Relaxed structures from a DFT study of interstitial H near the interface of SiO2 on relaxed Si0.25Ge0.75(001)

They can include metastable forms and reference structures, such as a clean host or a free molecule. Learned potentials proposed many of the starting structures, and made any amorphous part.

A periodic cell (Ge70H5O72Si66, charge -1), relaxed in r2SCAN:
213
Lattice="11.2212 0 0 0 11.2212 0 0.0683 0.5976 30.4881" pbc="T T T"
O 10.585 5.554 0.096
O 11.142 0.321 0.327
O 3.578 11.13 0.43
Ge 6.684 1.183 0.504
Ge 1.684 7.427 0.489
O 5.38 9.304 0.453
Si 4.808 4.825 0.711
Si 6.691 6.389 0.718
Si 0.973 1.486 0.805
Si 10.092 10.38 0.822
Si 9.642 4.493 0.892
Si 5.897 8.377 1.713
Si 2.764 0.381 1.813
Ge 5.678 2.946 1.933
Ge 2.922 5.817 1.872
Ge 8.357 0.194 2.031
Ge 0.11 8.655 1.959
Ge 11.057 3.034 2.103
Ge 8.319 5.76 2.316
Ge 4.172 1.61 3.319
Ge 1.467 4.401 3.322
Ge 4.318 7.27 3.282
Ge 7.061 9.825 3.318
Ge 1.595 10.032 3.316
Ge 9.873 7.28 3.417
Ge 9.72 1.601 3.524
Ge 7.025 4.204 3.59
Ge 5.592 0.094 4.668
Si 2.927 8.62 4.742
Ge 0.047 0.138 4.752
Si 2.835 3.01 4.759
Ge 0.045 5.785 4.759
Ge 5.584 5.756 4.799
Si 8.496 8.627 4.826
Si 8.441 2.945 4.992
Ge 1.445 1.6 6.144
Ge 1.482 7.215 6.111
Ge 7.08 7.182 6.149
Si 4.25 9.979 6.142
Ge 6.986 1.488 6.179
Si 4.185 4.371 6.177
Si 9.872 4.395 6.191
Si 9.871 9.989 6.187
Ge 2.888 0.169 7.539
Ge 5.648 8.609 7.546
Ge 0.045 3.019 7.567
Ge 5.597 2.967 7.551
Ge 2.831 5.779 7.563
Ge 8.479 5.776 7.583
Ge 0.054 8.591 7.556
Ge 8.461 11.365 7.576
Ge 4.21 1.603 9.026
Ge 9.797 1.662 8.957
Ge 1.466 4.364 9.02
Ge 7.052 4.351 8.985
Ge 4.246 7.193 8.977
Ge 9.846 7.209 9.015
Ge 1.546 9.928 8.964
Ge 7.066 9.967 9.008
H 10.048 10.154 9.045
Ge 10.956 11.081 10.109
Si 2.809 2.959 10.437
Si 8.465 3.014 10.394
Ge 5.599 5.736 10.38
Ge 11.222 5.741 10.403
Si 2.905 8.579 10.402
Si 8.421 8.574 10.413
Ge 5.64 11.383 10.404
Ge 1.331 1.481 11.662
Ge 7.092 1.606 11.788
Si 4.195 4.349 11.759
Si 9.833 4.34 11.798
Ge 1.457 7.165 11.755
Ge 7.016 7.169 11.765
Si 9.756 9.916 11.809
Si 4.249 9.976 11.777
Ge 8.423 5.731 13.149
Ge 11.193 8.543 13.114
Ge 2.877 11.427 13.102
Ge 0.058 2.979 13.171
Ge 5.649 3.051 13.159
Ge 2.823 5.711 13.201
Ge 5.591 8.571 13.194
Ge 8.481 11.379 13.213
Ge 1.415 9.974 14.412
Ge 4.328 1.596 14.568
Ge 9.859 1.627 14.627
Ge 9.838 7.086 14.565
Ge 4.136 7.187 14.632
Ge 7.079 9.923 14.592
Ge 1.435 4.33 14.713
Ge 6.997 4.459 14.679
Si 8.512 8.532 15.939
Si 2.667 8.6 15.918
Ge 0.085 11.353 15.945
Si 2.881 2.872 16.039
Si 8.429 3.022 15.984
Ge 5.749 11.37 16.004
Ge 11.249 5.815 16.139
Ge 5.564 5.921 16.14
Ge 3.767 10.371 17.042
Si 2.038 0.863 17.125
Si 10.318 9.519 17.107
Si 7.218 1.55 17.335
Si 0.838 7.838 17.254
Si 4.264 4.296 17.378
Si 7.058 7.391 17.428
Ge 9.899 4.213 17.487
H 10.909 3.169 17.991
O 8.426 0.914 18.295
O 7.73 6.288 18.413
Si 5.554 2.671 18.534
O 3.306 5.073 18.518
O 6.484 8.554 18.465
H 3.956 10.021 18.515
O 9.904 9.945 18.655
O 1.859 0.814 18.793
O 1.032 7.713 18.911
O 4.371 1.617 18.989
Si 8.885 5.509 19.227
Si 9.017 11.088 19.374
Si 2.932 1.59 19.723
O 0.896 5.225 19.671
Si 2.385 4.626 19.773
O 9.948 6.618 19.783
O 2.28 3.044 19.886
O 6.233 3.18 19.922
Si 0.329 6.714 19.97
Si 6.659 9.166 19.953
O 7.718 10.38 20.049
O 9.975 0.622 20.469
O 8.165 4.839 20.532
O 5.222 9.706 20.511
Si 6.717 4.272 20.985
O 5.588 5.43 21.042
O 7.149 8.01 21.002
O 3.195 0.987 21.187
O 2.984 5.13 21.179
O 3.974 7.516 21.264
O 0.671 7.172 21.481
Si 4.23 5.983 21.704
Si 4.426 8.993 21.738
Si 10.564 11.467 21.939
O 3.131 9.823 22.213
O 10.055 9.952 22.162
O 0.952 11.45 22.192
O 6.852 3.508 22.393
Si 2.562 11.34 22.378
Si 6.94 7.986 22.609
O 5.538 8.771 22.928
O 9.914 1.241 23.03
Si 0.51 6.91 23.061
O 6.91 6.469 23.154
O 4.238 5.844 23.318
O 11.024 5.491 23.375
O 8.149 8.675 23.383
Si 9.668 9.146 23.494
O 10.757 8.002 23.728
O 3.099 0.644 23.814
O 1.936 6.999 23.801
Si 6.573 3.058 23.91
O 5.192 2.241 24.057
O 7.72 2.009 24.35
Si 9.332 1.959 24.353
O 9.856 3.464 24.361
Si 3.216 6.308 24.487
Si 10.145 5.004 24.642
Si 7.181 5.926 24.661
O 6.577 4.423 24.806
O 8.782 5.85 24.842
O 9.673 10.087 24.771
Si 4.087 1.384 24.867
O 2.804 5.008 25.337
O 3.929 7.392 25.446
O 9.811 1.228 25.718
O 3.191 2.436 25.696
O 6.528 6.997 25.701
O 4.777 11.587 25.939
O 10.994 5.159 26.001
Si 10.231 10.915 25.998
O 0.625 10.79 26.105
Si 3.226 3.878 26.402
Si 5.193 7.598 26.438
O 5.229 9.165 26.863
O 4.668 4.194 27.055
Si 4.522 10.594 27.212
O 9.59 10.292 27.348
O 2.913 10.445 27.358
Si 1.431 11.038 27.496
O 2.197 3.856 27.62
Si 10.746 5.094 27.591
O 1.333 1.391 27.803
O 5.011 6.715 27.782
O 9.24 5.597 27.933
O 10.951 3.57 28.146
Si 5.25 5.163 28.207
O 6.816 4.769 28.312
O 0.598 6.108 28.269
Si 1.186 2.879 28.391
O 5.049 11.176 28.646
Si 10.308 9.754 28.696
O 0.646 10.234 28.662
O 10.353 8.156 28.87
Si 8.082 5.442 29.052
Si 0.196 7.086 29.507
O 4.533 4.959 29.639
H 7.436 2.318 29.74
O 7.542 6.841 29.716
O 1.575 2.85 29.948
O 9.497 10.395 29.929
O 8.676 4.484 30.234
Si 5.109 11.35 30.289
H 2.75 9.042 30.426

A periodic cell (Ge70H5O72Si66, charge -1), relaxed in r2SCAN:
213
Lattice="11.2212 0 0 0 11.2212 0 0.0683 0.5976 30.4881" pbc="T T T"
O 10.57 5.555 0.093
O 11.129 0.315 0.333
O 5.374 9.293 0.442
O 3.576 11.128 0.426
Ge 6.678 1.178 0.508
Ge 1.677 7.419 0.49
Si 4.806 4.819 0.715
Si 6.689 6.381 0.727
Si 0.965 1.477 0.81
Si 10.079 10.371 0.825
Si 9.637 4.482 0.888
Si 5.89 8.375 1.71
Si 2.762 0.376 1.81
Ge 5.666 2.936 1.939
Ge 2.915 5.81 1.873
Ge 8.346 0.186 2.035
Ge 0.097 8.643 1.958
Ge 11.051 3.03 2.108
Ge 8.309 5.727 2.323
Ge 4.168 1.594 3.328
Ge 1.455 4.404 3.331
Ge 4.312 7.263 3.278
Ge 7.025 9.834 3.321
Ge 1.596 10.021 3.298
Ge 9.859 7.257 3.408
Ge 9.699 1.607 3.526
Ge 7.02 4.17 3.61
Ge 0.049 0.139 4.714
Ge 5.62 0.133 4.717
Si 2.921 8.615 4.736
Si 2.829 3.005 4.753
Ge 5.575 5.743 4.792
Ge 0.037 5.787 4.779
Si 8.47 8.609 4.791
Si 8.4 2.892 5.036
Ge 1.435 1.592 6.13
Ge 1.493 7.215 6.13
Ge 7.067 7.174 6.142
Si 9.901 9.939 6.102
Si 4.231 9.986 6.128
Si 4.185 4.355 6.173
Si 9.848 4.373 6.181
Ge 7.096 1.359 6.336
Ge 2.853 0.157 7.54
Ge 5.619 2.937 7.505
Ge 5.607 8.597 7.52
Ge 0.034 3.005 7.557
Ge 2.836 5.763 7.553
Ge 8.463 5.761 7.573
Ge 0.035 8.592 7.555
Ge 8.732 11.084 7.836
H 9.727 10.063 8.806
Ge 4.201 1.611 8.99
Ge 9.879 1.639 9.032
Ge 7.029 4.339 8.967
Ge 1.445 4.369 9.001
Ge 4.219 7.196 8.971
Ge 9.83 7.201 8.995
Ge 6.974 9.932 9.026
Ge 1.449 9.984 8.994
Si 2.846 3.007 10.396
Si 8.457 3.003 10.38
Ge 11.209 5.742 10.391
Ge 5.618 5.767 10.373
Si 2.856 8.595 10.382
Si 8.442 8.609 10.374
Ge 0.041 11.397 10.426
Ge 5.597 11.398 10.398
Ge 1.444 7.165 11.746
Si 9.809 9.976 11.729
Ge 1.482 1.617 11.807
Ge 7.08 1.602 11.774
Si 9.817 4.34 11.783
Si 4.216 4.381 11.758
Ge 7.051 7.195 11.759
Si 4.229 9.97 11.764
Ge 8.419 5.732 13.149
Ge 11.177 8.557 13.082
Ge 11.247 3.015 13.213
Ge 5.657 3.06 13.151
Ge 2.824 5.727 13.195
Ge 5.592 8.573 13.178
Ge 2.912 11.396 13.167
Ge 8.484 11.371 13.176
Ge 1.388 9.965 14.419
Ge 9.834 7.1 14.55
Ge 4.348 1.618 14.584
Ge 9.84 1.61 14.627
Ge 4.138 7.197 14.627
Ge 7.083 9.928 14.572
Ge 1.447 4.353 14.723
Ge 6.997 4.464 14.68
Si 8.509 8.538 15.93
Si 2.663 8.603 15.917
Si 2.883 2.884 16.047
Si 8.426 3.025 15.983
Ge 0.078 11.356 15.953
Ge 5.761 11.372 16
Ge 11.243 5.83 16.132
Ge 5.562 5.929 16.138
Ge 3.768 10.379 17.03
Si 2.038 0.869 17.123
Si 10.311 9.52 17.11
Si 7.219 1.556 17.338
Si 0.836 7.844 17.256
Si 4.266 4.309 17.385
Si 7.058 7.399 17.424
Ge 9.9 4.22 17.481
H 10.916 3.18 17.98
O 8.422 0.913 18.295
O 7.734 6.294 18.405
Si 5.555 2.678 18.537
O 3.307 5.084 18.524
O 6.488 8.562 18.46
H 3.962 10.028 18.503
O 9.894 9.943 18.657
O 1.861 0.817 18.789
O 1.032 7.716 18.911
O 4.37 1.623 18.982
Si 8.885 5.515 19.224
Si 9.012 11.09 19.378
Si 2.933 1.594 19.721
O 0.896 5.23 19.672
Si 2.386 4.631 19.776
O 9.948 6.622 19.78
O 2.279 3.048 19.878
O 6.233 3.178 19.927
Si 0.329 6.719 19.973
Si 6.657 9.169 19.953
O 7.712 10.386 20.053
O 9.974 0.625 20.468
O 8.162 4.843 20.525
O 5.216 9.703 20.506
Si 6.718 4.274 20.988
O 5.585 5.429 21.044
O 7.147 8.01 20.998
O 3.197 0.991 21.183
O 2.983 5.128 21.185
O 3.972 7.515 21.27
O 0.67 7.178 21.482
Si 4.229 5.981 21.711
Si 4.424 8.994 21.738
Si 10.565 11.472 21.939
O 3.13 9.827 22.21
O 10.058 9.956 22.16
O 0.954 11.457 22.186
O 6.859 3.511 22.395
Si 2.563 11.345 22.375
Si 6.94 7.988 22.607
O 5.54 8.777 22.924
O 9.915 1.248 23.028
Si 0.511 6.916 23.064
O 6.906 6.472 23.153
O 4.238 5.84 23.323
O 11.024 5.497 23.373
O 8.153 8.675 23.375
Si 9.669 9.152 23.493
O 10.762 8.011 23.73
O 3.1 0.65 23.81
O 1.939 7.002 23.799
Si 6.576 3.06 23.913
O 5.194 2.243 24.055
O 7.722 2.011 24.351
Si 9.335 1.964 24.353
O 9.856 3.469 24.357
Si 3.215 6.309 24.492
Si 10.145 5.01 24.642
Si 7.18 5.93 24.661
O 6.579 4.426 24.806
O 8.782 5.857 24.837
O 9.667 10.095 24.768
Si 4.087 1.389 24.867
O 2.795 5.012 25.342
O 3.93 7.393 25.447
O 9.817 1.232 25.716
O 3.19 2.442 25.691
O 6.527 7.001 25.699
O 4.775 11.589 25.937
O 10.993 5.164 26
Si 10.231 10.917 25.998
O 0.624 10.786 26.102
Si 3.222 3.881 26.405
Si 5.193 7.6 26.44
O 5.229 9.168 26.86
O 4.665 4.2 27.052
Si 4.52 10.596 27.212
O 9.589 10.294 27.346
O 2.911 10.444 27.354
Si 1.429 11.036 27.494
O 2.197 3.852 27.626
Si 10.742 5.092 27.59
O 1.331 1.39 27.796
O 5.014 6.717 27.783
O 9.236 5.596 27.929
O 10.947 3.566 28.136
Si 5.25 5.164 28.208
O 6.814 4.766 28.306
O 0.595 6.102 28.272
Si 1.181 2.875 28.391
O 5.047 11.179 28.643
Si 10.305 9.753 28.695
O 0.643 10.235 28.66
O 10.352 8.155 28.861
Si 8.08 5.436 29.051
Si 0.19 7.083 29.508
O 4.533 4.958 29.639
H 7.422 2.319 29.741
O 7.539 6.831 29.723
O 1.559 2.842 29.95
O 9.49 10.39 29.926
O 8.678 4.471 30.225
Si 5.107 11.345 30.288
H 2.742 9.035 30.424

A periodic cell (Ge70H5O72Si66, charge -1), relaxed in r2SCAN:
213
Lattice="11.2212 0 0 0 11.2212 0 0.0683 0.5976 30.4881" pbc="T T T"
O 10.57 5.561 0.085
O 11.141 0.326 0.336
O 3.569 11.123 0.432
Ge 6.673 1.18 0.496
Ge 1.676 7.432 0.475
O 5.376 9.3 0.459
Si 4.797 4.82 0.71
Si 6.681 6.384 0.716
Si 0.977 1.487 0.814
Si 10.088 10.383 0.827
Si 9.637 4.494 0.888
Si 5.891 8.37 1.719
Si 2.765 0.374 1.822
Ge 5.667 2.937 1.925
Ge 2.914 5.827 1.859
Ge 8.339 0.19 2.026
Ge 0.106 8.653 1.956
Ge 11.057 3.042 2.101
Ge 8.311 5.753 2.316
Ge 4.188 1.59 3.329
Ge 1.462 4.424 3.313
Ge 4.303 7.272 3.285
Ge 7.04 9.828 3.326
Ge 1.602 10.013 3.316
Ge 9.866 7.276 3.415
Ge 9.708 1.6 3.505
Ge 7.015 4.192 3.584
Ge 0.037 0.132 4.715
Si 2.838 3.022 4.718
Ge 5.543 11.263 4.727
Ge 5.572 5.749 4.789
Ge 0.03 5.788 4.774
Si 8.48 8.617 4.819
Si 2.966 8.66 4.775
Si 8.442 2.945 4.985
Ge 1.397 1.651 6.056
Ge 1.492 7.231 6.098
Ge 7.05 7.189 6.144
Ge 6.998 1.475 6.164
Si 4.176 4.363 6.169
Si 9.845 4.401 6.209
Si 9.863 9.985 6.166
Si 4.112 10.077 6.268
Ge 5.616 2.961 7.536
Ge 0.035 8.578 7.544
Ge 5.593 8.631 7.497
Ge 0.023 2.992 7.562
Ge 2.819 5.777 7.558
Ge 8.446 5.783 7.568
Ge 8.463 11.347 7.577
Ge 2.566 0.447 7.822
H 1.561 1.461 8.77
Ge 9.855 1.566 8.989
Ge 1.448 4.349 8.996
Ge 7.061 4.335 8.978
Ge 4.244 7.192 8.961
Ge 9.834 7.192 8.999
Ge 1.424 9.908 9.046
Ge 7.058 9.926 8.979
Ge 4.289 1.613 9.057
Si 2.856 2.993 10.396
Si 8.476 2.962 10.373
Ge 5.608 5.74 10.371
Ge 11.224 5.734 10.391
Si 2.872 8.55 10.394
Si 8.438 8.582 10.389
Ge 5.68 11.357 10.405
Ge 11.23 11.35 10.427
Si 4.243 9.959 11.747
Ge 1.466 1.6 11.78
Ge 7.095 1.596 11.797
Si 9.826 4.323 11.77
Si 4.2 4.37 11.776
Ge 1.452 7.144 11.764
Ge 7.03 7.171 11.757
Si 9.788 9.958 11.758
Ge 8.426 5.718 13.137
Ge 11.177 8.539 13.088
Ge 2.907 11.383 13.144
Ge 11.249 2.998 13.209
Ge 5.654 3.053 13.157
Ge 2.828 5.716 13.217
Ge 5.59 8.567 13.181
Ge 8.477 11.361 13.204
Ge 1.394 9.953 14.415
Ge 4.341 1.601 14.577
Ge 9.847 1.598 14.636
Ge 9.836 7.08 14.552
Ge 4.141 7.19 14.637
Ge 7.077 9.912 14.586
Ge 1.447 4.333 14.727
Ge 7.001 4.455 14.678
Si 8.51 8.52 15.933
Si 2.666 8.595 15.92
Si 2.884 2.866 16.048
Si 8.43 3.017 15.985
Ge 0.088 11.344 15.954
Ge 5.752 11.359 16.005
Ge 11.244 5.812 16.136
Ge 5.568 5.919 16.14
Ge 3.766 10.368 17.041
Si 2.041 0.857 17.132
Si 10.315 9.507 17.106
Si 7.218 1.546 17.335
Si 0.839 7.83 17.254
Si 4.269 4.296 17.381
Si 7.062 7.384 17.43
Ge 9.902 4.207 17.489
H 10.916 3.165 17.988
O 8.425 0.902 18.288
O 7.735 6.279 18.411
Si 5.557 2.67 18.537
O 3.307 5.076 18.515
O 6.494 8.55 18.465
H 3.96 10.011 18.512
O 9.898 9.932 18.652
O 1.863 0.807 18.798
O 1.034 7.71 18.91
O 4.374 1.615 18.989
Si 8.889 5.504 19.231
Si 9.018 11.081 19.372
Si 2.936 1.59 19.726
O 0.899 5.225 19.671
Si 2.389 4.626 19.771
O 9.95 6.616 19.781
O 2.28 3.044 19.872
O 6.24 3.178 19.921
Si 0.331 6.713 19.973
Si 6.663 9.162 19.955
O 7.719 10.378 20.051
O 9.981 0.616 20.46
O 8.169 4.835 20.535
O 5.223 9.698 20.507
Si 6.72 4.27 20.989
O 5.591 5.43 21.039
O 7.155 8.006 21.003
O 3.198 0.997 21.193
O 2.99 5.124 21.177
O 3.975 7.513 21.269
O 0.672 7.173 21.482
Si 4.234 5.979 21.707
Si 4.429 8.991 21.739
Si 10.567 11.465 21.934
O 3.137 9.826 22.208
O 10.055 9.952 22.159
O 0.955 11.448 22.186
O 6.848 3.506 22.395
Si 2.565 11.342 22.38
Si 6.945 7.984 22.611
O 5.544 8.773 22.926
O 9.915 1.244 23.019
Si 0.516 6.915 23.064
O 6.91 6.467 23.156
O 4.241 5.835 23.319
O 11.031 5.497 23.379
O 8.155 8.672 23.384
Si 9.672 9.15 23.496
O 10.768 8.011 23.729
O 3.1 0.644 23.816
O 1.946 7.003 23.796
Si 6.574 3.055 23.914
O 5.19 2.245 24.064
O 7.719 1.999 24.343
Si 9.332 1.961 24.342
O 9.841 3.471 24.335
Si 3.22 6.306 24.488
Si 10.145 5.004 24.641
Si 7.187 5.927 24.664
O 6.591 4.421 24.808
O 8.789 5.861 24.841
O 9.677 10.096 24.768
Si 4.085 1.386 24.873
O 2.797 5.008 25.337
O 3.936 7.389 25.443
O 9.821 1.238 25.707
O 3.184 2.437 25.695
O 6.532 6.998 25.702
O 4.774 11.588 25.944
O 10.99 5.134 26.003
Si 10.235 10.925 25.997
O 0.628 10.795 26.104
Si 3.221 3.879 26.403
Si 5.196 7.597 26.44
O 5.229 9.164 26.861
O 4.665 4.196 27.049
Si 4.52 10.591 27.216
O 9.59 10.307 27.346
O 2.911 10.44 27.358
Si 1.432 11.039 27.497
O 2.195 3.858 27.624
Si 10.742 5.085 27.594
O 1.339 1.392 27.805
O 5.014 6.712 27.782
O 9.234 5.587 27.928
O 10.953 3.565 28.158
Si 5.248 5.16 28.207
O 6.813 4.761 28.309
O 0.589 6.109 28.262
Si 1.19 2.877 28.399
O 5.045 11.17 28.65
Si 10.304 9.76 28.694
O 0.643 10.237 28.661
O 10.345 8.162 28.855
Si 8.078 5.435 29.051
Si 0.186 7.09 29.498
O 4.528 4.955 29.636
H 7.42 2.313 29.727
O 7.538 6.833 29.714
O 9.497 10.399 29.929
O 1.583 2.845 29.954
O 8.675 4.477 30.232
Si 5.101 11.344 30.294
H 2.736 9.051 30.409

A periodic cell (Ge70H5O72Si66, net moment 1 μB), relaxed in r2SCAN:
213
Lattice="11.2212 0 0 0 11.2212 0 0.0683 0.5976 30.4881" pbc="T T T"
O 10.579 5.559 0.098
O 11.153 0.306 0.346
O 5.385 9.28 0.44
O 3.593 11.115 0.432
Ge 6.687 1.163 0.494
Ge 1.685 7.412 0.471
Si 4.809 4.807 0.711
Si 6.699 6.363 0.727
Si 0.986 1.474 0.807
Si 10.094 10.365 0.816
Si 9.65 4.477 0.88
Si 5.899 8.36 1.702
Si 2.78 0.361 1.81
Ge 5.679 2.919 1.928
Ge 2.919 5.804 1.863
Ge 0.108 8.631 1.943
Ge 8.357 0.182 2.024
Ge 11.069 3.029 2.098
Ge 8.323 5.714 2.327
Ge 4.183 1.594 3.329
Ge 1.469 4.398 3.323
Ge 4.318 7.253 3.271
Ge 7.047 9.816 3.303
Ge 1.603 10.005 3.289
Ge 9.874 7.252 3.4
Ge 9.722 1.596 3.505
Ge 7.018 4.157 3.605
Ge 0.068 0.138 4.704
Si 2.929 8.606 4.728
Ge 5.608 11.298 4.699
Si 2.84 2.999 4.756
Ge 5.582 5.735 4.791
Ge 0.047 5.779 4.768
Si 8.478 8.597 4.788
Si 8.455 2.902 5.018
Ge 1.441 1.592 6.128
Ge 1.513 7.194 6.114
Ge 7.07 7.17 6.138
Si 9.913 9.938 6.079
Si 4.221 9.971 6.14
Ge 7.031 1.432 6.243
Si 4.197 4.345 6.173
Si 9.866 4.388 6.192
Ge 2.847 0.157 7.543
Ge 0.057 8.577 7.52
Ge 5.608 8.587 7.518
Ge 5.611 2.942 7.562
Ge 0.048 3.013 7.555
Ge 2.848 5.755 7.567
Ge 8.464 5.771 7.576
Ge 8.719 11.123 7.814
H 9.65 10.146 8.742
Ge 4.179 1.604 9.012
Ge 9.88 1.673 9.034
Ge 1.434 4.386 9.011
Ge 7.036 4.359 8.985
Ge 4.212 7.208 8.981
Ge 9.819 7.233 8.988
Ge 6.947 9.946 9.025
Ge 1.428 9.992 8.988
Si 2.831 3.019 10.409
Si 8.453 3.016 10.395
Ge 5.604 5.776 10.385
Ge 11.197 5.769 10.396
Si 2.838 8.607 10.385
Si 8.403 8.613 10.389
Ge 0.033 11.421 10.433
Ge 5.588 11.408 10.419
Si 9.791 9.99 11.726
Ge 1.478 1.623 11.823
Ge 7.076 1.613 11.786
Si 4.208 4.385 11.769
Si 9.816 4.355 11.79
Ge 1.441 7.174 11.754
Ge 7.035 7.191 11.778
Si 4.217 9.972 11.77
Ge 11.167 8.567 13.078
Ge 11.241 3.024 13.222
Ge 5.651 3.068 13.162
Ge 2.817 5.732 13.204
Ge 8.416 5.736 13.161
Ge 5.582 8.579 13.189
Ge 2.908 11.399 13.179
Ge 8.477 11.38 13.186
Ge 1.375 9.973 14.422
Ge 4.343 1.624 14.593
Ge 9.833 1.618 14.635
Ge 9.829 7.11 14.553
Ge 4.131 7.201 14.637
Ge 7.075 9.935 14.578
Ge 1.442 4.36 14.733
Ge 6.99 4.471 14.691
Si 8.501 8.544 15.932
Si 2.652 8.609 15.917
Si 8.421 3.032 15.991
Ge 0.071 11.363 15.959
Ge 5.755 11.377 16.007
Si 2.879 2.889 16.053
Ge 11.234 5.837 16.136
Ge 5.556 5.934 16.147
Ge 3.762 10.382 17.031
Si 2.033 0.873 17.127
Si 10.303 9.524 17.113
Si 7.215 1.56 17.344
Si 0.83 7.849 17.261
Si 4.263 4.311 17.393
Si 7.055 7.403 17.43
Ge 9.898 4.223 17.488
H 10.921 3.182 17.966
O 8.424 0.913 18.287
O 7.737 6.291 18.396
Si 5.55 2.677 18.546
O 3.302 5.091 18.521
O 6.488 8.565 18.462
H 3.96 10.024 18.501
O 9.884 9.941 18.656
O 1.856 0.815 18.788
O 1.026 7.721 18.91
O 4.362 1.621 18.977
Si 8.882 5.519 19.232
Si 9.007 11.092 19.381
Si 2.927 1.595 19.723
O 0.894 5.235 19.666
Si 2.381 4.634 19.776
O 9.946 6.627 19.779
O 2.273 3.051 19.862
O 6.231 3.176 19.931
Si 0.327 6.722 19.977
Si 6.653 9.172 19.958
O 7.703 10.394 20.049
O 9.973 0.625 20.463
O 8.158 4.843 20.524
O 5.209 9.7 20.503
Si 6.714 4.274 20.994
O 5.583 5.43 21.041
O 7.149 8.014 20.999
O 3.191 0.996 21.184
O 2.983 5.124 21.183
O 3.966 7.513 21.267
O 0.673 7.177 21.484
Si 4.226 5.981 21.711
Si 4.419 8.992 21.738
Si 10.561 11.468 21.936
O 3.126 9.828 22.206
O 10.053 9.952 22.152
O 0.95 11.455 22.184
O 6.857 3.51 22.398
Si 2.558 11.344 22.376
Si 6.939 7.989 22.61
O 5.536 8.773 22.922
O 9.906 1.242 23.023
Si 0.514 6.916 23.067
O 6.91 6.471 23.153
O 4.238 5.84 23.322
O 11.031 5.496 23.375
O 8.149 8.68 23.381
Si 9.668 9.151 23.49
O 10.759 8.009 23.727
O 3.097 0.649 23.81
O 1.941 7.004 23.803
Si 6.575 3.057 23.916
O 5.189 2.248 24.059
Si 9.329 1.961 24.347
O 9.844 3.468 24.338
O 7.717 2.003 24.353
Si 3.216 6.305 24.492
Si 10.145 5.003 24.636
Si 7.187 5.928 24.66
O 6.585 4.424 24.808
O 8.789 5.858 24.84
O 9.677 10.098 24.762
Si 4.085 1.385 24.866
O 2.797 5.004 25.338
O 3.933 7.382 25.456
O 9.823 1.237 25.711
O 3.188 2.431 25.7
O 6.533 6.995 25.703
O 4.774 11.582 25.933
O 10.993 5.135 25.999
Si 10.237 10.922 25.991
O 0.63 10.79 26.104
Si 3.224 3.875 26.401
Si 5.199 7.592 26.441
O 5.234 9.16 26.863
O 4.667 4.193 27.053
Si 4.524 10.587 27.204
O 9.593 10.297 27.341
O 2.917 10.436 27.364
Si 1.436 11.031 27.495
O 2.2 3.852 27.626
Si 10.746 5.077 27.586
O 1.34 1.381 27.813
O 5.025 6.711 27.791
O 9.242 5.584 27.932
O 10.955 3.559 28.157
Si 5.253 5.156 28.205
O 6.816 4.752 28.319
O 0.594 6.097 28.265
Si 1.192 2.871 28.393
O 5.056 11.17 28.639
Si 10.308 9.752 28.685
O 0.648 10.226 28.661
O 10.347 8.154 28.865
Si 8.086 5.422 29.049
Si 0.187 7.079 29.494
O 4.538 4.949 29.642
H 7.434 2.32 29.739
O 7.552 6.817 29.731
O 9.499 10.392 29.922
O 1.583 2.839 29.954
O 8.687 4.461 30.23
Si 5.117 11.329 30.276
H 2.758 9.032 30.431
